With G₀W₀@r2SCAN, plus r2SCAN's shift by spin-orbit coupling, we obtain for lorándite TlAsS2 (geometry from r2SCAN plus rVV10 nonlocal correlation) a calculated energy gap of 2.4 eV. When TlAsS2 (P21/c) is measured, the band gap is 1.8 eV (lorandite).

With r2SCAN+rVV10, we obtain for NaInTe2O6 (Pbca) a calculated energy gap of 3.5 eV.

Calculations on barium manganese trioxide (P63mc) with r2SCAN+D3 yield a calculated energy gap of 2.7 eV.

Calculations on Bi2Sr2O5 (Pnma) (r²SCAN-relaxed geometry) with G₀W₀@HSE06 yield a calculated energy gap of 4.2 eV.